Within DFT (r2SCAN), Be2Zn3Se5 (space group #160) (remark: without LO-TO splitting) is found to have a highest optical phonon frequency at Γ of 546 cm^-1.